Computed values

When antisite N on the Si sublattice in orthorhombic ZnSiN2 is calculated with DFT-HSE06, the zero-phonon energy for electron capture at a centre of charge +1 is 2.55 eV, the structural relaxation energy after a defect of charge +1 captures an electron is 2.46 eV, the average phonon energy for electron capture in charge state +1 is 38 meV, the lower bound on the HR factor for electron capture at charge +1 is 64.1 and the classical energy barrier to non-radiative electron capture by the defect in charge state +1 is 0.00 eV. When a Bi3TaO7(010) slab [C2221] (top layer O (out of 4 O), then 2 Bi, 3 O (out of 4 O) and 2 O, from the bulk band edges) is calculated with DFT-r2SCAN, the EA is 2.34 eV.